DFT results

Crystal; System; Method; Remark; Harmonic vibrational wavenumber ν̃ [1/cm]
a-SiO₂ surface at a coverage of 4.1 OH/nm²; "band of the O-H stretch of hydrogen-bonded OH bonded to Si (the 2nd highest in wavenumber of 3 such; one mode per cell) at the reacting site after the step O-H* + SiMe3(OEt) → O-SiMe2(OEt)* + CH4, 1.5 nm² cell"; rev-vdW-DF2; "such values missed their lab check in r2SCAN+rVV10; one small patch, and a learned potential made the glass; the product may have lower forms"; 3221